First-principles data

r²SCAN run on monoclinic zirconium dioxide [No. 14], C_O–V_O complex, O site (3 × Zr, 2.05–2.16 Å) + O site (4 × Zr, 2.15–2.27 Å), q = 0 (remark: such values missed their lab check) finished: initial-state O 1s core-level shift ΔEB with respect to the perfect crystal for the atom at 2.7 Å from the defect centre = -0.18 eV, initial-state O 1s core-level shift ΔEB with respect to the perfect crystal for the atom at 2.8 Å from the defect centre = -0.06 eV, O 1s binding energy shift from the defect-free crystal in the initial-state approximation, for one atom 2.9 Å from the defect centre (lower value of 2 site types at this distance) = -0.14 eV, initial-state ΔEB(O 1s) w.r.t. perfect crystal (avg. of 2 atoms at r = 2.9 Å from defect center, higher-valued of 2 site types at this r) = 0.17 eV, O 1s binding energy shift from the defect-free crystal in the initial-state approximation, for one atom 3.1 Å from the defect centre (lower value of 2 site types at this distance) = -0.08 eV, O 1s BE shift vs. defect-free bulk in the initial-state approximation (single atom 3.1 Å from the defect centre, higher-valued of 2 environments at this distance) = 0.07 eV
r²SCAN run on alpha-quartz SiO2 [P3221], S on O's site next to interstitial Na, charge -1 (remark: such values missed their lab check) finished: initial-state O 1s core-level shift ΔEB with respect to the perfect crystal for the atom at 1.8 Å from the defect centre = -0.72 eV, initial-state O 1s core-level shift ΔEB with respect to the perfect crystal for the atom at 2.0 Å from the defect centre = -0.90 eV, initial-state O 1s core-level shift ΔEB with respect to the perfect crystal for the atom at 2.2 Å from the defect centre = -1.33 eV, initial-state O 1s core-level shift ΔEB with respect to the perfect crystal for the atom at 3.2 Å from the defect centre = -0.15 eV, initial-state O 1s core-level shift ΔEB with respect to the perfect crystal for the atom at 3.3 Å from the defect centre = -0.92 eV, initial-state O 1s core-level shift ΔEB with respect to the perfect crystal for the atom at 3.5 Å from the defect centre = -0.20 eV
r²SCAN run on monoclinic HfO2 [P21/c], Ag on Hf's site, charge -1 (remark: such values missed their lab check) finished: initial-state O 1s core-level shift ΔEB with respect to the perfect crystal for the atom at 3.1 Å from the defect centre = -0.07 eV, initial-state O 1s core-level shift ΔEB with respect to the perfect crystal for the atom at 3.2 Å from the defect centre = -0.11 eV
r²SCAN run on α-Al2O3 [R-3c], Mg on Al's site next to a vacancy of O, charge +1 (remark: such values missed their lab check) finished: initial-state ΔEB(O 1s) w.r.t. perfect crystal (one atom at r = 2.9 Å from defect center, 2nd highest value of 3 site types at this r) = 0.64 eV, O 1s binding energy shift from the defect-free crystal in the initial-state approximation, for one atom 2.9 Å from the defect centre (highest value of 3 site types at this distance) = 0.76 eV, initial-state O 1s core-level shift ΔEB with respect to the perfect crystal for the atom at 3.0 Å from the defect centre = 0.61 eV, initial-state O 1s core-level shift ΔEB with respect to the perfect crystal for the atom at 3.3 Å from the defect centre = 0.91 eV, initial-state O 1s core-level shift ΔEB with respect to the perfect crystal for the atom at 3.4 Å from the defect centre = 0.90 eV, initial-state O 1s core-level shift ΔEB with respect to the perfect crystal for the atom at 4.5 Å from the defect centre = 0.68 eV